L10 PtFe, (1 1 0) slab, 5.7 Å film / AM05 / computed band gap 0.00 eV
W$_{3}$VS$_{8}$ (space group Pmm2), neutral S vacancy (site 4 of 4), 24-atom cell, from the pure elements / rev-vdW-DF2 (remark: doubtful: it includes the strain energy of another functional's geometry) / defect formation energy 3.46 eV
Li$_{3}$Ga$_{2}$AlO$_{6}$ (space group C2/m), (1 0 0) slab, 12.9 Å film / GGA-PBE / electron affinity 3.02 eV
CaZrGa$_{2}$Pb$_{2}$ (space group Amm2) / GGA-PBE / lattice constant a 4.324 Å / lattice constant b 4.375 Å / lattice constant c 16.13 Å / density 7.456 g/cm³ / mean distance to the nearest neighbour 2.942 Å / shortest distance between two atoms 2.680 Å
Al$_{5}$GaAs$_{4}$Sb$_{2}$ (space group P1) / AM05 / volume 25.1 Å³ per atom
Ta$_{6}$SnPb (space group Pm-3) / r2SCAN+rVV10 (remark: doubtful) / density of states within about 0.4 eV of the Fermi level 0.834 states/eV per atom
rock-salt TiN, (1 1 0) slab, 6.0 Å film / GGA-PBEsol / work function 3.33 eV [expt.: TiN (Fm-3m): work function = 3.74 eV]
ordered In$_{0.25}$Ga$_{0.75}$N (space group P6$_{3}$mc), neutral native N interstitial, 48-atom cell / r2SCAN+rVV10 / net spin moment of the cell 1 μB / largest spin moment on one atom 0.247 μB
ordered GeAs$_{0.5}$P$_{0.5}$ (space group Cm) / DFT-LDA (remark: doubtful: it includes the strain energy of another functional's geometry) / energy of formation -0.01 eV per atom
Be4ReGa (space group F-43m), Li substituting for Ga, 1 in 8 / GGA-PBEsol / lattice constant a 6.165 Å / mean distance from the doped site to its 16 nearest neighbours 2.591 Å / change in volume per atom -0.282 %
chalcopyrite ZnSiP$_{2}$, (1 1 0) slab, 9.6 Å film / HSE06@PBE / ionization potential 6.06 eV
β-Si$_{3}$N$_{4}$ (space group P6$_{3}$/m), (0001) slab, 7.3 Å film / optB88-vdW (remark: doubtful: it includes the strain energy of another functional's geometry) / surface energy 3.09 J/m² [expt.: Si3N4 (phase not stated): mean surface energy = 1.8 J/m² (powder, clean, not oxidised)]
ordered Hf$_{0.6}$Zr$_{0.4}$ (space group C2/m), (0 0 1) slab, 21.7 Å film / DFT-LDA / density of states within about 0.2 eV of the Fermi level 1.180 states/eV per atom
Cs$_{3}$HBr$_{2}$ (space group P-6m2), (11-20) slab, 7.3 Å film / PET-OMat-S (machine-learned potential) / surface energy 0.14 J/m²
B20 RuGe / GGA-PBE / volume 14.8 Å³ per atom
In$_{3}$P$_{2}$As (space group P-3m1) / DFT-LDA / density of states within about 0.4 eV of the Fermi level 0.461 states/eV per atom